First-principles data

P-4m2 Si3Ge doped with 1.5×10²¹ cm⁻³ B (12.5% of the Ge sites), ordered alloy phase, periodic dopants in the neutral charge state, undoped r2SCAN lattice vectors, spin-orbit effects omitted by HSE06 on r²SCAN geometries (remark: not checked against measurements) → band velocity at E_F normalised to the undoped value after correction for band folding by the dopant array 1, spectral weight of the unfolded band at the Fermi surface 97 %, boron admixture in the band at the Fermi energy 3.0 %, projected weight of the undoped band on the atom to be replaced, at the Fermi surface 4.2 %
gas-phase dissociative ionization e⁻ + SnH2(OMe) → SnH2⁺ (as loosely held pieces) + OCH3 + 2 e⁻ by B2GP-PLYP-D3(BJ)//ωB97X-D3(BJ) (remark: not checked against measurements) → minimum energy thermochemically required for the reaction at 0 K 9.81 eV
interstitial hydrogen in amorphous gallium zinc oxide (Ga:Zn = 1:1), N = 162 atoms, sample 8 by DFT (r2SCAN) (remark: a learned potential made the glass; not checked against measurements; the RPA puts such levels lower in energy) → conduction band minimum minus the (+1/-1) transition level from the lowest formation energy over sites in each charge state (only the hydride included for -1) -0.66 eV, energy of the conduction band minimum relative to the (+1/-1) transition level, between each charge state's most favourable site -0.66 eV
gas-phase formation of WO(HCOO)F3 and HF from WOF4 and HCOOH by protonolysis by collision-limit rate theory on ωB97M-V//ωB97X-D3(BJ) (remark: this method missed its lab check on rates; no saddle was found, and the real rate may be far lower) → upper-bound log₁₀[k_∞(100 °C)/(cm³ molec⁻¹ s⁻¹)] -12.6, upper-bound log₁₀[k_∞(200 °C)/(cm³ molec⁻¹ s⁻¹)] -12.1, upper-bound log₁₀[k_∞(300 °C)/(cm³ molec⁻¹ s⁻¹)] -11.7, upper-bound log₁₀[k_∞(400 °C)/(cm³ molec⁻¹ s⁻¹)] -11.5
bare monoclinic-phase HfO2 (-111) substrate, C atom (bonded to 2 H, O and C) of intact adsorbed EtOH, at a coverage of 0.76/nm² by HSE06 ΔSCF on r²SCAN+rVV10 geometries (remark: not checked against measurements) → core-level C 1s binding-energy shift (relative to C bonded to 2 H, O and C in gaseous EtOH) -0.43 eV
substitutional Ti on the Ru site in amorphous Ru70Ta30, site-averaged by PBEsol on r²SCAN geometries (remark: not checked against measurements; a learned potential made the glass; only 2 sites gave a value; sites were chosen for an easy hop of the host's atom) → E_b(solute–V_Ru), neighbouring pair, positive for attraction 0.28 eV, energy barrier for hopping into an adjacent Ru vacancy 0.21 eV
gaseous MgCp(NCO), name: (cyclopentadienyl)(isocyanato)magnesium by ωB97X-D3(BJ) → zero-point energy 2.672 eV
InGaZnO4 (P2/m), N on O's site next to Sn on In's site, with its cations ordered, in its lowest form at each charge by hybrid DFT (HSE06) (remark: the pair may not be bound; the supercell may bias an open shell's anisotropy; not checked against measurements) → lowest principal value of the elastic dipole tensor for q = +1, E_F = E_VBM (positive = expansive) -2.1 eV, intermediate principal value of the force dipole tensor (elastic dipole, positive for dilation of the crystal) in the +1 charge state, E_F at the valence band top 0.6 eV, P_1 in the +1 charge state for E_F = E_v (elastic dipole principal values ordered P_1 ≥ P_2 ≥ P_3, positive for dilatation of the crystal) 7.3 eV
a shorted capacitor of wurtzite ZnO (0001) between Ru(0001) electrodes, 8 cation planes thick, hcp Ru strained to fit the film, abrupt single-domain model by r²SCAN+rVV10 (remark: this method missed its lab check; carriers spilled into the film in r2SCAN+rVV10, so barriers and fields reflect a pinned band edge, not the interface; includes any change in the interface's bonding) → change in electron Schottky barrier height on polarization reversal (P away from minus toward the electrode) -1.07 eV, n-type SBH difference between polarization states (away from minus toward the electrode, scaled to large film thickness) -1.01 eV, effective screening length λ -0.052 angstrom
2L WSe2 (parallel, AbA/AbA), under 4 GPa of vertical compressive stress, atomic planes lettered upward, capitals mark anions by optB86b-vdW (remark: not checked against measurements; sensitive to the choice of valence shells) → ΔH relative to AbA BcB 207.09 meV per unit cell, distance from the top atomic plane of the lower layer to the bottom atomic plane of the upper layer 3.421 angstrom
orthorhombic Si2CN4 (silicon carbodiimide nitride) (#41), As on the N site, Wyckoff 8b site, 1-fold coordinated by C, mean neighbour distance 1.21 Å by DFT (r2SCAN) (remark: this charge state isn't settled) → shortest As–C bond length, q = -2 1.91 angstrom, off-centre displacement of the As atom at charge -2 0.59 angstrom
gas-phase reaction MoEt4 → MoHEt3 + C2H4 by ωB97M-V//PBE0-D3(BJ) (remark: not checked against measurements) → one-step enthalpic barrier at 298 K 130.6 kJ/mol, ΔG^‡ for one step at 298 K, 1 bar 144 kJ/mol, ΔG^‡ for one step at 500 K, 1 bar 150 kJ/mol, ΔG^‡ for one step at 700 K, 1 bar 155 kJ/mol
amorphous SiO2 with a surface Si-CH3 density of 4.1 nm⁻², etch step (*O)3Si(CH3) + HF(g) + HF(g) → (*O)2SiF(CH3) + *OH + HF(g) (HF breaking the Si-O back bond, with a second HF as the proton's relay), scission of the 1.62 Å bond at the Si with starting bonds Si-O 1.62, 1.64, 1.67 Å and Si-C 1.85 Å, in-plane cell area 1.45 nm² by HSE06-D3(BJ)//r²SCAN+rVV10 (remark: not checked against measurements; a better way to the gas may need less; may include the release of crowding strain; one patch of a glass that a learned potential made; one site of one small amorphous model) → desorption energy E_des of the volatile product 0.34 eV
sinoite (disilicon dinitride oxide), Mn on the Si site, energetically preferred configuration in each charge state by DFT (r2SCAN) (remark: the supercell may bias an open shell's anisotropy; not checked against measurements) → slope of defect formation energy vs. (001) biaxial tensile strain, charge state -2, Fermi level at VBM -261 meV/%, strain sensitivity of the charged-state formation energy at the VBM, q = -2, uniaxial tensile stress along [100], signed per unit tensile strain -145 meV/%
gas-phase SO2F⁺ production via e⁻ + FSO3H → SO2F⁺ + OH + 2e⁻, parent molecule: fluorosulfonic acid by PBE0-D3(BJ)//ωB97X-D3(BJ) (remark: not checked against measurements) → minimum energy thermochemically required for the reaction at 0 K 14.53 eV
bare alpha-Al2O3 (0001), surface Al atom (bonded to 3 O, and to N of the adsorbate; 0.3 Å above the adsorbate-free surface's top heavy atom; one of 3 alike) beside intact adsorbed Zr(NMe2)4, at a coverage of 0.73/nm² by HSE06 ΔSCF on r²SCAN+rVV10 geometries (remark: its lab check passed, but had no case like this; its calibration, in a metal, may not carry over) → E_B(Al 2p3/2) (adsorbate-free surface E_vac = 0, calibrated to one experimental line) 77.98 eV
bare W(110), full inhibitor layer of (3-aminopropyl)triethoxysilane (bound by APTES → SiC7H18NO2* + C2H5O*), 1.48 nm² cell, 1.3 molecules per nm² by optB88-vdW//r²SCAN+rVV10 (remark: r2SCAN+rVV10 missed its lab check on layers' densities and losses) → average reaction energy per molecule -3.21 eV, ΔE_rxn for re-adsorbing the most weakly bound molecule -2.68 eV
Pt_6/graphene, lowest-energy structure found, unreacted with the surface by rev-vdW-DF2 (remark: the same calculation in r2SCAN+rVV10 missed its lab check; the program warned about an electronic state) → energy released per atom on forming the adsorbed cluster from free gas-phase atoms (positive if exothermic) 3.70 eV
pristine C54-TiSi2(001), reaction Hf(NMe2)4 → C8H23HfN4* + H* (by C-H scission; Hf(NMe2)4 = tetrakis(dimethylamido)hafnium) at a full inhibitor layer of 3-hexyne (bound by hexyne → C6H9* + H*; 2.6 per nm²), less one molecule per cell,, 1.57 nm² supercell by rev-vdW-DF2//r²SCAN+rVV10 (remark: not checked against measurements; the slab has a lower form) → ΔE, separated reactants → adsorbed products -1.49 eV
HfI4 on an otherwise clean Cu(111) surface, molecular adsorbate, areal density 1.14 nm⁻² by vdW-DF2 → shortest bond from adsorbate Hf to surface Cu 2.57 angstrom
polar o-HfO2 with 3.12% of the cations replaced by Sr and 1.56% of the O sites left vacant as compensation, 0% biaxially strained (001) film, disorder represented by a single Hf31SrO63 SQS, concerted polarization flip, polar and spacer layers exchanging roles by DFT (r2SCAN) (remark: the same calculation in r2SCAN+rVV10 missed its lab check; real films switch at far lower fields) → intrinsic coercive field for forward switching, from the steepest slope of the energy path 18.8 MV/cm, intrinsic coercive field from the maximum slope of the switching path, backward 12.5 MV/cm
gas-phase reaction SbF2 → SbF + F by ωB97M-V//PBE0-D3(BJ) → bond-breaking enthalpy at 298 K 441.2 kJ/mol, Gibbs free energy change of the reaction at 298 K and 1 bar 408 kJ/mol, Gibbs free energy change of the reaction at 500 K and 1 bar 385 kJ/mol, Gibbs free energy change of the reaction at 700 K and 1 bar 361 kJ/mol
Ga-site-doped InGaZnO4 (R3m, Ge/(Ge + Ga) = 6.25 at.%, N_Ge = 7.7×10²⁰ cm⁻³), periodically doped crystal, Ga and Zn segregated by layer, neutral dopants, cell held at the pristine r2SCAN size and shape, no spin-orbit interaction by LAK on r²SCAN geometries (remark: the same calculation in HSE06 missed its lab check) → Fermi level relative to the valence band maximum 2.906 eV, upward shift of the absorption onset energy 0.936 eV, optical (conductivity) effective mass of electrons 0.390 m_0, unscreened plasma energy ħω_p 1.65 eV
Se + Cs system (two neutral atoms in free space), most stable electronic state found by scalar-relativistic r²SCAN → energy spacing of the two most stable electronic configurations identified at an interatomic distance of 0.3 Å 0.01 eV, energy spacing of the two most stable electronic configurations identified at an interatomic distance of 0.5 Å 0.20 eV, energy spacing of the two most stable electronic configurations identified at an interatomic distance of 0.7 Å 0.50 eV, energy spacing of the two most stable electronic configurations identified at an interatomic distance of 1.1 Å 0.67 eV, energy spacing of the two most stable electronic configurations identified at an interatomic distance of 1.2 Å 0.24 eV, energy spacing of the two most stable electronic configurations identified at an interatomic distance of 1.3 Å 0.18 eV
α-gallium(III) nitride, Fe on the Ga site, charge state +1, 4 unpaired electrons by DFT-PBEsol (remark: its small supercell probably lowers the symmetry; from a small supercell, whose images affect the defect strongly; sensitive to a small gap between the defect's levels) → Fe–N bond-stretching stiffness for each of the 3 N atoms closest to Fe 8.0 eV/Å², bond-stretching force constant k between Fe and its 4th closest N atom 6.9 eV/Å²
Br + Pd system (two neutral atoms in free space), lowest electronic state found, unrestricted calculation by scalar-relativistic PBE0 (remark: unlike r2SCAN's) → number of unpaired electrons (n_α − n_β) at r = 0.35 Å 3
the gas-phase reaction BiMe2Et → BiMe2 + Et by a collision-limit estimate on CCSD(T)//PBE0-D3(BJ) (remark: not checked against measurements) → upper limit of log10 k∞ (k∞ in s⁻¹) at 200 °C -3.3, upper limit of log10 k∞ (k∞ in s⁻¹) at 300 °C 0.6, upper limit of log10 k∞ (k∞ in s⁻¹) at 400 °C 3.4
reaction Rh(acac)2* → Rh(CH3C(O)CC(CH3)O)(acac)* + H* on Al/Rh-terminated RhAl(110), acac: acetylacetonate by r²SCAN+rVV10//rev-vdW-DF2 (remark: the same calculation in rev-vdW-DF2 missed its lab check; the barrier may be far too high, as the path may not begin at the reactant's lowest pose) → reaction barrier measured from the adsorbed reactant 1.09 eV
the aqueous cleavage of the Si-O bond of SiF3-OSO2OH (a cluster model of SiO2 in sulfuric acid) by F⁻, 3 further explicit waters, etchant at 1 mol/L, associative path by ωB97M-V/C-PCM//B3LYP-D4 (remark: this method missed its lab check) → G_rel of the 4th TS (Si–O bond-breaking step, 25 °C, separated reactants as reference) -104.5 kJ/mol, Gibbs energy ΔG of the post-reactive complex relative to the reactants at infinite separation (25 °C) -140.4 kJ/mol
dissociation of adsorbed CH3C(CH)OH into CH3C(CH)O* and H* on Al-terminated RuAl(100) by harmonic transition-state theory on r²SCAN+rVV10//rev-vdW-DF2 (remark: the same calculation in rev-vdW-DF2 missed its lab check on barriers) → log10(k_f/s⁻¹) at 200 °C 9.4, log10(k_f/s⁻¹) at 300 °C 10.0, log10(k_f/s⁻¹) at 400 °C 10.4, log10 of the reverse reaction rate per site in s⁻¹ at unit coverages and 300 °C 2.8
(010) surface of α-MoO3 with 10.8 HF per nm² adsorbed on the clean surface, reaction HF(g) → HF(surface, split or whole), 1.29 nm² surface cell by r²SCAN+rVV10 (remark: not checked against measurements; a rebuilt layer, which a real surface needn't reach; the slab may be too thin) → average reaction energy from zero to this coverage -0.54 eV, interval-averaged reaction energy (coverage from 7.0/nm² to the current coverage) -0.47 eV
reaction [ZrF(H2O)7]³⁺ + F⁻ ⇌ [ZrF2(H2O)6]²⁺ + H2O in aqueous solution by r²SCAN-D4/SMD//B3LYP-D4 with no outer waters (remark: the same calculation in ωB97M-V/SMD missed its lab check; the method's mean absolute error on like measurements is 8.8 log units) → lg K for complex formation at 25 °C 28.7